First-principles data

With TM, we obtain for the (100) surface of Al2S3 (space group C2/m) (7.4 Å film) an ionization energy of 6.25 eV. With HSE06, we obtain for the (010) surface of MgY2Te4 (space group C2/m) (4.3 Å film) a calculated smallest direct gap of 2.921 eV. Calculations on a (100) film of ZrCoPt2 (about 8 Å thick ({110} on the underlying tetragonal axes), with Ir for the outermost Co) with PBEsol+DMFT yield a largest lasting moment of a d shell in the paramagnet of 0.765 μB, a largest instantaneous moment of a d shell of 1.593 μB and a mass enhancement of the quasiparticles of 1.491. With HSE06, we obtain for lead-site tin (Sn_Pb) in PbO2 (lead oxide) (space group Pnma, #62) (1 in 8) a density of states within about 0.4 eV of the Fermi level of 0.083 states/eV per atom. Calculations on a two-dimensional crystal of PdSnS4 (palladium tin sulfide) (space group P2/m, #10) (2 layers) with r2SCAN yield an ionization energy of 6.55 eV. With HSE06, we obtain for oxygen-site fluorine (F_O) (site 1 of 5) in ordered Cd0.125Zn0.875O (space group Pmm2, #25) (1 in 16) a calculated widest gap near the Fermi level of 1.516 eV and a calculated gap between filled and empty levels of 0.000 eV. With CAM-B3LYP, we obtain for ordered Ga0.25Al0.75Sb (space group Pm, #6) a calculated widest gap near the Fermi level of 3.447 eV and a calculated gap between filled and empty levels of 3.447 eV. Calculations on the (100) surface plane of Sc2Au2Zn3 intermetallic (space group C2/m, #12) (8.8 Å film) with HSE06 yield a density of states within about 0.2 eV of the Fermi level of 0.482 states/eV per atom. Calculations on a sheet of MoReS4 (space group Pm) (2 layers) with HSEsol (remark: doubtful) yield an ionization energy of 5.21 eV. Calculations on a (100) film of Rb2MgHF3 (about 10 Å thick ({100} on the underlying tetragonal axes)) with r2SCAN yield an electron affinity of 0.38 eV. Calculations on the (10-11) surface plane of Mn2Te3 (manganese telluride) (space group P6_3/mcm, #193) (8.1 Å film) with PBEsol+DMFT yield a calculated band gap of 0.00 eV. Calculations on Sr4Cr3O10 (strontium chromium oxide) (space group I4/mmm, #139) with r2SCAN (remark: not the ground state) yield a largest spin moment on one atom of 1.816 μB. With HSE06, we obtain for rhenium-site molybdenum (Mo_Re) in ReO2F3 (space group P2_1/c, #14) (1 in 8) (remark: doubtful) a calculated widest gap near the Fermi level of 3.162 eV. With r2SCAN, we obtain for phosphorus-site arsenic (As_P) in Cu3PS4 (space group I-42m, #121) (1 in 4) a substitution energy of 0.72 eV. With LDA, we obtain for the neutral oxygen vacancy (V_O) (next to 1 Cd, 3 Mg and 2 Zn) in ordered Mg0.5Cd0.25Zn0.25O (space group P4/mmm, #123) (32-atom cell, from the pure elements) (remark: doubtful: it includes the strain energy of another functional's geometry) a formation energy of 4.62 eV. Calculations on ordered K0.5Li0.5Br (space group Cmcm, #63) with r2SCAN yield a hole mass (harmonic mean over directions) of 1.249 m_e. Calculations on Na substituting for In (6-fold site) in In3Se4 (space group R-3m) (1 in 12) with rVV10 yield a density of states within about 0.4 eV of the Fermi level of 0.128 states/eV per atom. Calculations on the (10-10) surface of Y3PdIn2Al3 (space group P-62m) (12.3 Å film) with HSE06 yield a work function of 3.53 eV. With PBEsol+DMFT, we obtain for Ba2LaRuS6 (barium lanthanum ruthenium sulfide) (space group Fm-3m, #225) (remark: not the ground state) a largest lasting moment of a d shell in the paramagnet of 2.000 μB and a largest instantaneous moment of a d shell of 2.403 μB. Calculations on zinc-site indium (In_Zn) (next to 4 S) in Zn3S2Se (space group I-4m2, #119) (1 in 15) with PBEsol yield a calculated widest gap near the Fermi level of 1.272 eV and a calculated gap between filled and empty levels of 0.000 eV. Calculations on Pd4Ni intermetallic (space group I4/m, #87) with r2SCAN yield a volume of 14.3 Å³ per atom. Calculations on Ni8BC3 (space group P422, #89) with PET-OMat-S (machine-learned potential) yield a highest zone-centre vibration of the computed cell of 545.1 cm⁻¹. Calculations on cobalt-site nickel (Ni_Co) in delafossite PtCoO2 (25% Ni) with PBEsol (remark: doubtful) yield a density of states within about 0.4 eV of the Fermi level of 0.354 states/eV per atom. With r2SCAN, we obtain for V4AuCuC2 (space group P-6m2) a lattice constant a of 2.902 Å, a lattice constant c of 13.00 Å, a density of 8.555 g/cm³, a mean distance to the nearest neighbour of 2.182 Å and a shortest distance between two atoms of 1.997 Å.